Calculated properties

gaseous AsMe2(NEt2) (name: (diethylamino)dimethylarsine) was studied in CCSD(T)//ωB97X-D3(BJ) (remark: not checked against measurements), where its IE_v equals 7.92 eV and its first adiabatic ionization energy equals 7.21 eV.